We ran OFR2 on monoclinic Hf5Te4Se4 in C2/m and found that its density of electronic states g(E) within roughly 0.4 eV on either side of the Fermi level is 0.433 states/eV per atom.
When a neutral Ga antisite on the Ti site (next to 3 As, 3 Ga and 2 Ti) in hexagonal Ti10Ga3As3 in P-62m (48-atom cell) is calculated with HSE06, the density of electronic states g(E) within roughly 0.4 eV on either side of the Fermi level is 0.457 states/eV per atom.
We ran HSE06 on monoclinic Nb2TaV2Al in C2/m and found that its density of electronic states g(E) within roughly 0.4 eV on either side of the Fermi level is 0.746 states/eV per atom.
When Pt at the Cu position in cubic TiNiCuZn in F-43m (1 in 8) is calculated with HSE06, the density of electronic states g(E) within roughly 0.4 eV on either side of the Fermi level is 0.500 states/eV per atom.
We ran HSE06 on a neutral N interstitial in Ta2PdC in R-3m (28-atom cell) and found that its density of electronic states g(E) within roughly 0.4 eV on either side of the Fermi level is 0.406 states/eV per atom.
We ran HISS on a neutral Ti antisite on the Al site (next to 8 Al and 4 Nb) in orthorhombic Ti3Nb3Al10 in Cmmm (32-atom cell) and found that its density of electronic states g(E) within roughly 0.4 eV on either side of the Fermi level is 0.372 states/eV per atom.
We ran PBEsol on Ta at the Mn position in tetragonal MnSn2 in I4/mcm (1 in 8) and found that its density of electronic states g(E) within roughly 0.4 eV on either side of the Fermi level is 0.600 states/eV per atom, its spin polarization around the Fermi energy is -20.98 %, its net spin magnetic moment per cell is 14.11 Bohr magnetons and its maximum atom-resolved spin moment is 2.637 Bohr magnetons.
We ran r2SCAN+rVV10 on Ga substituting for Si (5-fold site) in La2Pt4SnSi3 in C222 (1 in 9) and found that its density of electronic states g(E) within roughly 0.4 eV on either side of the Fermi level is 0.446 states/eV per atom.